Simulation summary

Calculations on the reaction Co(C5H5)(CO)* → Co(C5H5)* + CO* (further dissociation; following CoCp(CO)2 → Co(C5H5)(CO)* + CO*; the grafted Co is bonded to three Ru of the surface) on uncovered Ru(0001) surface (slab model with a 1.01 nm² lateral cell) with RPBE//r²SCAN+rVV10 (remark: not checked against measurements; a structure isn't fully relaxed) yield a ΔE$_{rxn}$, product at the best site found of -0.17 eV.
With r²SCAN+rVV10, we obtain for the reaction [C2H3O2]* + WF6 → F* + [C2H3O2]WF5 at a full inhibitor layer of acetic acid (bound by AcOH + OH* → C2H3O2* + H2O; 3.4 per nm²) on amorphous SiO2 with 4.1 OH per nm² (1.45 nm² cell) (remark: not checked against measurements; one patch of a glass that a learned potential made; the slab has a lower form) a reaction energy to the adsorbed products, relative to the separated reactants of -1.08 eV and a ΔE$_{rxn}$ (separated reactants → separated products) of -0.06 eV.